Calculated properties

ωB97M(2)//PBE0-D3(BJ) predicts that the gas-phase reaction [InI3]2 → 2 InI3 has a ΔH_diss at 298 K of 100.5 kJ/mol.

r2SCAN+rVV10 gives Ti-doped monoclinic Hf0.5Zr0.5O2 (P21/c) with 6.25% of cation sites substituted (lattice-matched to the polar phase's (111) plane under +2% biaxial strain, own minimum-energy orientation, cation disorder from a single Hf15Zr15Ti2O64 SQS) (remark: not checked against measurements) a relative energy with respect to the ferroelectric Pca2_1 film of -13.3 meV per formula unit.

PBE0-D3(BJ)/SMD//B3LYP-D4 with 12 explicit outer waters gives [Al(C6H4O2)(H2O)4]^+ + C6H4O2^2- = [Al(C6H4O2)2(H2O)2]^- + 2 H2O (aqueous) (ligand, in any protonation state: catecholate) (remark: the same calculation in ωB97M-V/SMD missed its lab check; the method's mean absolute error on like measurements is 2.2 log units) a log K for binding at 25 °C of 15.2.

r2SCAN meta-GGA predicts that Ca on Ga's site in wurtzite GaN (P63mc) (charge -1) has an on-site force constant of Ca along the softest direction of 13.3 eV/Å², a Ca self-force constant in the principal direction of intermediate stiffness of 15.6 eV/Å² and an on-site force constant of Ca along the stiffest direction of 15.6 eV/Å².

one-shot HSE06 on r2SCAN+rVV10 orbitals and geometries gives a slab model of the orthorhombic Pca21 ZrO2 (110) surface (free-standing, 8 cation layers) (polar axis along c, in-plane lattice parameters relaxed, areas refer to the as-cut cell, clean surfaces) (remark: not checked against measurements; the k-mesh can miss a band edge) an electron affinity E_vac − E_C (bulk E_C, avg. of both faces) of 1.31 eV.

ωB97M-V without VV10//ωB97X-D3(BJ) gives gaseous IrCl3(NH2) (name: amidotrichloroiridium) (remark: not checked against measurements) an α_iso (static, electronic) of 15.5 Å³.

transition-state theory with Eckart tunneling on PBE0-D3(BJ)//ωB97X-D3(BJ) gives the exchange reaction SiCl(CH3)3(g) + Si2H6(g) → SiHCl(CH3)2(g) + CH3SiH2SiH3(g) (remark: not checked against measurements) a log10 rate constant (cm3 molecule-1 s-1, 100 °C, high-P limit) of -51.6, a log10 rate constant (cm3 molecule-1 s-1, 200 °C, high-P limit) of -43.9, a log10 rate constant (cm3 molecule-1 s-1, 300 °C, high-P limit) of -38.8 and a log10 rate constant (cm3 molecule-1 s-1, 400 °C, high-P limit) of -35.3.

B3LYP-D4/C-PCM with no outer waters gives aqueous [Mg(C5H7O2)(H2O)4]⁺ (octahedral, singlet, ligand bound by 2 carbonyl O; ligand, in any protonation state: acetylacetonate) a largest harmonic wavenumber of 3842 cm⁻¹.

r2SCAN meta-GGA predicts that an O atom (bonded to 2 In and 2 Zn; 2.67 Å from the defect) at an O vacancy holding two H (charge +2; as one H on metal and a hydroxyl; the missing O was bonded to 2 In, 1 Ga and 1 Zn; nearest metals Ga at 1.7 Å, Zn at 2.0 Å, In at 2.6 Å, In at 2.9 Å and Ga at 3.1 Å) in amorphous InGaZnO4 of low density (5.53 g/cm³) (remark: not checked against measurements; a learned potential made the glass; without the cell's charged background, about 0.2 eV higher per unit of positive charge; with the core hole its sign may differ) has an O 1s binding energy shift in the initial-state approximation, relative to the O mean in the pristine film of 0.35 eV and an initial-state O 1s core-level binding energy shift relative to the same atom in the defect-free structure of 0.34 eV.

RPBE on PBEsol geometries predicts that the Cu vacancy at the 1/2⟨110⟩ 60° dislocation in Cu (Fm-3m) (Burgers vector 1/2⟨110⟩, line along ⟨110⟩, glide plane (111), one defect per 7.6 Å of line) (remark: the same calculation in r2SCAN missed its lab check) has a segregation energy to the dislocation, sign chosen so that positive means attraction of 0.29 eV.

r2SCAN+rVV10 gives calcium-doped wurtzite ZnO (4.17% of cation sites) (zero pressure, single Zn46Ca2O48 SQS realization, lowest switching path found with all atoms free to move independently, 48 f.u.) (remark: not checked against measurements) an energy barrier for polarization reversal of 60.8 meV per formula unit.

a collision-limit estimate on ωB97M-V//PBE0-D3(BJ) gives the gas-phase reaction Ni(CO)3(SMe2) → Ni(CO)3 + Me2S (remark: not checked against measurements) a common logarithm of an upper bound on the high-pressure-limit rate constant in s⁻¹ at 200 °C of 10.2, a common logarithm of an upper bound on the high-pressure-limit rate constant in s⁻¹ at 300 °C of 11.6 and a common logarithm of an upper bound on the high-pressure-limit rate constant in s⁻¹ at 400 °C of 12.6.

ωB97X-D3(BJ) predicts that the gas-phase oxidative addition WCp2 + Si2H6 → W(SiH3)2Cp2 has a Hirshfeld charge of W in the first reactant of 0.20 e, a d(Si–Si) of the reacting bond in the second reactant of 2.33 Å, a Mayer bond order for the Si-Si bond of the second reactant that undergoes reaction of 0.95 and a net atomic charge of the reacting Si in reactant 2 by Hirshfeld partitioning of 0.2 e.

r2SCAN+rVV10 gives an inhibitor layer of butanethiol (bound by BuSH + OH* → C4H9S* + H2O) on (0001)-oriented wurtzite ZnO with a hydroxyl-terminated surface carrying 5.6 bridged OH groups/nm² (A = 1.44 nm² per cell) (remark: this method missed its lab check on layers' densities and losses) a stepwise reaction energy per added molecule for a coverage increase from 4.2 to 4.9 molecules/nm² of -1.00 eV and a stepwise reaction energy per added molecule for a coverage increase from 4.9 to 5.5 molecules/nm² of -0.83 eV.

RPBE//r2SCAN+rVV10 predicts that the reaction O-AlMe2* + O3 → O-AlMe(CH2-OOOH)* (oxidant's insertion; following O-H* + AlMe3 → O-AlMe2* + CH4; the grafted Al is bonded to one O and one OH of the surface) on hydroxylated α-Al2O3(0001) with 15.3 bridging OH/nm² (A = 1.37 nm² per surface cell) (remark: not checked against measurements; an electron probably moves on adsorption; its electronic state is in doubt; the surface has already gained unpaired spins) has a reactant adsorption energy (negative if bound) of -0.22 eV.

r2SCAN-D4/SMD//B3LYP-D4 gives the oxidation of the Si–Si bond in the silicon cluster model SiH(SiH3)(OH)–SiH3 by aqueous peracetic acid (microsolvated by 3 additional H2O, c(etchant) = 1 mol/L, oxidation in multiple steps) (remark: this method missed its lab check) a maximum Gibbs energy rise from the reactants or any minimum to a later transition state at 25 °C of 60.0 kJ/mol and a log10 of the pseudo-first-order Eyring rate constant per bond in s⁻¹ at 25 °C and 1 mol/L etchant of 2.3.

transition-state theory on rev-vdW-DF2 on r2SCAN+rVV10 geometries predicts that an isolated F atom on suspended monolayer h-BN with one B monovacancy (remark: not checked against measurements; only between two bound sites, not for getting free; leaving the opening costs more; rough, by a factor of ten or more; no tunnelling) has a log_10[k(25 °C)/s⁻¹] for crossing the sheet-penetration barrier from the site where it lands of -3.7 and a log_10[k(400 °C)/s⁻¹] for crossing the sheet-penetration barrier from the site where it lands of 5.4.

r2SCAN-D4//PBE0-D3(BJ) gives the gas-phase reaction Hf(NHMe)(OMe)3 → HfH(OMe)3 + HN=CH2 (remark: not checked against measurements; the saddle lies below the separated products) a ΔH‡_298K for a single step of 173.3 kJ/mol.

HSE06 on r2SCAN geometries predicts that an O atom (bonded to 3 In at 2.05 to 2.09 Å) in amorphous In2O3 (quenched structure 1, no defects) (remark: such values missed their lab check; a learned potential made the glass) has a NQCC C_Q for ¹⁷O of 5.48 MHz.

r2SCAN+rVV10 gives cobalt-doped ZrO2, monoclinic P21/c polymorph, 3.12% cation-site substitution, 1.56% of O sites vacant as compensation (zero stress, one Zr31CoO63 special quasirandom structure (SQS)) (remark: not checked against measurements) a total energy difference with respect to the polar Pca2_1 polymorph of -36.1 meV per formula unit.

RPBE//r2SCAN+rVV10 gives the reaction AsH3(g) → AsH2* + H* (dissociative adsorption; AsH2 goes to the Ga atom and H to the P atom) at the two atoms of one dimer (bare Ga and bare P) on clean GaP(001)-2×4 with mixed dimers (2.36 nm² cell) (remark: not checked against measurements) a reactant adsorption energy (negative if bound) of -0.16 eV and an energy of the product relative to the separated reactants of -0.72 eV.

LAK on r2SCAN geometries gives an In atom (bonded to 5 O; 3.99 Å from the defect) at an O vacancy (charge 0; the missing O was bonded to 4 Zn; nearest metals Zn at 1.7 Å, Zn at 1.9 Å, Zn at 1.9 Å, Zn at 3.0 Å and In at 3.4 Å) in In-Ga-Zn oxide (amorphous, 1:1:4 metal atomic ratio) (remark: such values missed their lab check, which had only other elements; a learned potential made the glass) a ¹¹⁵In C_Q of -180 MHz.

r2SCAN+rVV10 gives a regular Si-N bond near the interface of Si2N2O on Si(001) (2.2 Å into the amorphous Si2N2O from interface 1, total charge 0, reaction: Si-N + H2 → Si-H + H-N) (remark: one path at one site in one model; not checked against measurements) an energy barrier from the initial state to the transition state of 0.84 eV, an activation energy for the reverse reaction, E_a,r of 1.67 eV and an energy of reaction (final minus initial state) of -0.82 eV.

RPBE//r2SCAN+rVV10 predicts that the etch step (*Br)2(*O)2HfBr2 → the surface without it + HfBr4(g) (HfBr4 leaving; once the site has reacted with 4 HBr) on pristine amorphous HfO2 surface (surface area of 1.19 nm² per cell) (remark: not checked against measurements; one patch of a glass that a learned potential made; other bonds change too) has a ΔE_r for forming the separated products of -0.27 eV and a product desorption energy of 0.37 eV.

transition-state theory on r2SCAN+rVV10 gives the reaction [C2H3O2]* + MoO2Cl2 → Cl* + [C2H3O2]MoO2Cl* at a full inhibitor layer of acetic acid (bound by AcOH → C2H3O2* + ½ H2; 6.8 per nm²) on clean (0001) surface of cobalt (in-plane cell area 1.47 nm², pressure of the gas 10 Pa) (remark: not checked against measurements; no saddle was found; the adsorbed precursor is ionized, so this holds only at about one per cell; the products lie above the transition state; with estimated vibrations) a log10(r_fwd / s⁻¹) per site at 400 °C, reverse reaction neglected of 2.9.

r2SCAN+rVV10 gives the reaction Si-O + H2 → Si-H + H-O of one molecule with one Si-O bond in OSG network (SiCOH) of composition Si32C16O48H32 whose bridging units are 25% CH2 (at one 1.62 Å bond picked as typical, with the attacked Si bonded to 3 O and 1 C, and the leaving O to 2 Si at an angle of 138° to the bond, before the molecule comes) (remark: the glass is a bond-switching model) a Bader atomic charge Q of the attacked silicon centre of 3.15 e and a partial charge (Bader) on the leaving O of -1.64 e.

r2SCAN+rVV10 predicts that a free-standing (101) film of 6 cation layers cut from rutile (P42/mnm) GeO2 (2×1 cell, with 2 HCl taken up on each face per 46 Å² cell) (remark: not checked against measurements) has a bond length averaged over cation layer 1 as counted from each of the two surfaces of 1.913 Å, a bond length averaged over cation layer 2 as counted from each of the two surfaces of 1.890 Å and a bond length averaged over cation layer 3 as counted from each of the two surfaces of 1.888 Å.

transition-state theory on optB88-vdW//r2SCAN+rVV10 predicts that the reaction C5H13O2Si* → C3H7* + C2H6O2Si* at a full inhibitor layer of trimethoxy(propyl)silane (bound by Si(nPr)(OMe)3 → SiC5H13O2* + CH3O*; 1.3 per nm²) on bare C54-TiSi2(001) (1.57 nm² cell) (remark: r2SCAN+rVV10 missed its lab check on layers' densities and losses; other bonds change too; the products may lie far above their lowest places; the slab has a lower form) has a log10 of the rate constant of the reverse reaction in s⁻¹ at 250 °C of 3.7.

RPBE gives N2H4 adsorbed on bare CoSi2(111), ending in a Si-Co-Si trilayer (coverage 0.91 per nm², intact) a closest bonding distance of adsorbate N to surface Si of 2.01 Å.

LAK + Landauer transport predicts that the MnP-type PtSi(010) / 7.5 O atoms per nm² / MnP-type PtSi(010) junction (listed from the bottom up, close-packed rows parallel) (remark: the same calculation in r2SCAN missed its lab check on sharp joins of pure metals; an idealized interface; a lower structure may exist) has a resistance-area product of 4.33 fΩ m², an average probability of electron reflection of 64.8 % and a Landauer conductance per unit area of 0.1497 ×10¹⁵ S/m².

RPBE//rev-vdW-DF2 gives AlF2* → AlF* + F* on Al/Co-terminated CoAl(110) an E_a from the adsorbed reactant of 0.69 eV.

optB88-vdW//r2SCAN+rVV10 gives MoOCl4 adsorbed on a full inhibitor layer of 3-hexyne (bound by hexyne → C6H9* + ½ H2; 3.4 per nm²) on clean (110) surface of tungsten (A = 1.48 nm² per cell) (remark: not checked against measurements; the adsorbed precursor is ionized, so this holds only at about one per cell) an E_ads of the molecule (negative = bound) of -1.65 eV.